Computed values

HSE06 on r²SCAN geometries predicts that a Zn atom (bonded to 4 O; 2.49 Å from the defect) at interstitial H (charge -1; as H on metal; nearest metals Zn at 1.7 Å, Zn at 1.9 Å, Zn at 2.5 Å, Zn at 2.8 Å and Zn at 3.1 Å) in amorphous indium gallium zinc oxide with an atomic ratio of In:Ga:Zn = 2:1:3 (remark: such values missed their lab check; a learned potential made the glass; usually not the lowest form at this charge; includes a lasting rearrangement of the glass) has a ⁶⁷Zn quadrupole coupling constant (C_Q) of -16.5 MHz.